DFT results

RPBE//r2SCAN+rVV10 run on AlN(10-10), with one OH on each top Al and one H on each top N, after replacing 1.1 OH per nm² by F, 0.93 nm² cell (remark: the starting surface has a lower form) finished: vacuum level offset between the modified and unmodified surfaces (modified minus unmodified), referenced to the bulk-like region of the slab = 0.23 eV
r2SCAN+rVV10 run on GaEt3 adsorbed on amorphous SiO2 with 4.1 Si-CH3 per nm², molecular adsorption, coverage 0.69 nm⁻² (remark: not checked against measurements; one small patch, and a learned potential made the glass) finished: adsorption energy E_ads (negative = exothermic) = -0.74 eV